DFT results

[DFT-PBEsol] ordered AlP0.5As0.5 [Cc]: volume per atom = 22 Å^3/atom